Simulation summary

HISS gives B2AsN [P-4m2] (+1.5% biaxial strain in the (001) plane, other dimensions held) a computed band gap of 1.27 eV.
rVV10 gives Ti$_{3}$S$_{4}$Se$_{2}$ [No. 156] a computed band gap of 0.00 eV.
HSE12s predicts that Cd$_{2}$Sc [No. 191] (in the ScZn$_{2}$ lattice) has a computed band gap of 0.00 eV.
GW (G0W0@HSE06) gives HfBa$_{4}$Ge$_{3}$O$_{12}$ [No. 123] a computed band gap of 3.94 eV.
DFT-HSE06 gives PdNi$_{3}$Fe$_{2}$ [No. 123] (remark: doubtful: it relaxed to a cell whose proportions differ from the given one's by over 8%) a computed band gap of 0.00 eV.
DFT (LDA) gives Ba3O2S [P-3m1] a computed band gap of 1.72 eV.
DFT-HSE06 predicts that GaCu$_{4}$Sc [No. 216] has a computed band gap of 0.00 eV.
PBEsol+D3 predicts that Ca3Al2Te6 [R3] (-1% biaxial strain in the (0001) plane) has a computed band gap of 1.09 eV.
DFT-HSE06 predicts that CdSrCs$_{2}$Cl$_{6}$ [No. 225] ((110) biaxial strain, ε = +1.6%) has a computed band gap of 5.45 eV.
M06-SX gives chalcopyrite zinc tin nitride ((001) biaxial strain, ε = +1%) a computed band gap of 1.57 eV.
DFT-HSE06 gives AuRb$_{4}$HCl$_{2}$ [No. 10] a computed band gap of 3.37 eV.
TM gives Pt$_{2}$FeMn [No. 119] a computed band gap of 0.00 eV.